We ran HSE06 on Sn$_{2}$Bi$_{2}$Te$_{5}$ in P-3m1, No. 164 and found that its theoretical smallest valence-to-conduction band separation at the same k-point is 0.70 eV. When In$_{3}$Hg in R-3m, No. 166 is calculated with anisotropic Eliashberg theory in PBEsol, the superconducting critical temperature T$_{c}$ (anisotropic Migdal–Eliashberg) is 4.4 K. We ran HSE06 on RhAsS in Pca21 and found that its theoretical smallest valence-to-conduction band separation at the same k-point is 2.32 eV. We ran r2SCAN on CsBr$_{3}$ in Pnma, No. 62 and found that its optical dielectric constant calculated with r2SCAN is 3.48. When LiSiC in P-3m1 is calculated with HSE06, the theoretical bandgap energy is 0.00 eV. When Sc$_{2}$TeO$_{6}$ in P-31m, No. 162 is calculated with HSE06, the theoretical smallest valence-to-conduction band separation at the same k-point is 4.19 eV, the D$_{calc}$ is 5.16 g/cm^3 and the E$_{compound}$ − E$_{competing}$ phases is 154 meV/atom. When TaTlO$_{3}$ in Pm-3m, No. 221 is calculated with r²SCAN+rVV10, the atomic volume is 13.1 A^3/atom. When Cd$_{7}$Se$_{6}$Cl$_{2}$ in Pm, No. 6 is calculated with r²SCAN+rVV10, the E$_{form}$ is -0.81 eV/atom.